Calculated properties

According to HSE06 ΔSCF on r²SCAN geometries, an In atom (with a share of the trapped electrons; neighbours O at 2.13, 2.29 and 2.50 Å; nearest metal Zn at 3.02 Å; 3.78 Å from the defect) at interstitial H (charge -1; as a hydroxyl; nearest metals Zn at 2.5 Å, In at 2.7 Å, In at 2.9 Å, Zn at 3.0 Å and In at 3.4 Å) in amorphous InGaZnO₄ with a low mass density of 5.24 g cm⁻³ (remark: not checked against measurements; a learned potential made the glass; the structure isn't a minimum in HSE06; it may ionize in a larger cell; metals trap two of the electrons, and in HSE06 such forms are almost never as stable as charge +1; without the cell's charged background, about 0.2 eV higher per unit of positive charge) has an In 3d core-level binding energy shift relative to the In average in the defect-free film of -1.45 eV.